Simulation summary

bare (100) face of TiN, reaction Mo(MeCp)(CO)2(NO) → O* + C8H7MoNO2* (Mo(MeCp)(CO)2(NO) = dicarbonyl(methylcyclopentadienyl)(nitrosyl)molybdenum) at a full inhibitor layer of acetic acid (bound by AcOH → C2H3O2* + ½ H2; 5.6 per nm²), less one molecule per cell,, 1.78 nm² slab cell, gas phase at 10 Pa
functional: transition-state theory on r2SCAN+rVV10
remark: not checked against measurements; its electronic state is in doubt; with estimated vibrations
activation energy of the reaction from the adsorbed state, from the local Arrhenius slope at 250 °C: 0.46 eV
lg(A/s⁻¹) for the forward reaction of the adsorbed reactant, T = 250 °C: 13.1
base-10 logarithm of the unimolecular rate constant from the adsorbed state in s⁻¹ at 250 °C: 8.7
log10 of the reverse rate constant in s⁻¹ at 250 °C: -4.3

a-SiO2 slab with 4.1 surface OH per nm², reaction [C4H10O3P]* + Mo(CO)6 → [C4H10O3P]Mo(CO)5* + CO at a full inhibitor layer of butylphosphonic acid (bound by BuPO3H2 + OH* → PC4H10O3* + H2O; 3.4 per nm²), less one molecule per cell,, 1.45 nm² slab cell, gas phase at 10 Pa
functional: transition-state theory on rev-vdW-DF2//r2SCAN+rVV10
remark: not checked against measurements; an unconfirmed saddle; one patch of a glass that a learned potential made; the slab has a lower form; with estimated vibrations
activation energy of the reaction from the adsorbed state, from the local Arrhenius slope at 250 °C: 1.27 eV
base-10 logarithm of the unimolecular rate constant from the adsorbed state in s⁻¹ at 250 °C: 0.1
log10 of the reverse rate constant in s⁻¹ at 250 °C: 7.1
log10 γ (γ = reaction probability per collision) at 250 °C: -10.0

a-Si3N4 with an areal density of 4.3 per nm² for NH2 and 4.3 per nm² for NH, reaction N-H* + ZrCl4 → N-ZrCl3* + HCl, 1.16 nm² slab cell, gas phase at 10 Pa
functional: transition-state theory on ωB97M-V//r2SCAN+rVV10
remark: r2SCAN+rVV10 missed its lab check on sticking probabilities; an unconfirmed saddle; its edge-sharing tetrahedra may be unusually reactive; one patch of a glass that a learned potential made; the slab has a lower form; with estimated vibrations
activation energy of the reaction from the adsorbed state, from the local Arrhenius slope at 250 °C: 1.28 eV
base-10 logarithm of the unimolecular rate constant from the adsorbed state in s⁻¹ at 250 °C: 0.3
log10 of the reverse rate constant in s⁻¹ at 250 °C: 10.3
log10 γ (γ = reaction probability per collision) at 250 °C: 0.0

bare W(110) surface, reaction Ru(dmbd)(CO)3 → C9H9O3Ru* + H* (by C-H scission; Ru(dmbd)(CO)3 = tricarbonyl(2,3-dimethylbutadiene)ruthenium), 1.13 nm² slab cell, gas phase at 10 Pa
functional: transition-state theory on rev-vdW-DF2//r2SCAN+rVV10
remark: this method missed its lab check on sticking probabilities; with estimated vibrations
activation energy of the reaction from the adsorbed state, from the local Arrhenius slope at 250 °C: 0.84 eV
base-10 logarithm of the unimolecular rate constant from the adsorbed state in s⁻¹ at 250 °C: 4.9
log10 of the reverse rate constant in s⁻¹ at 250 °C: 3.6
log10 γ (γ = reaction probability per collision) at 250 °C: 0.0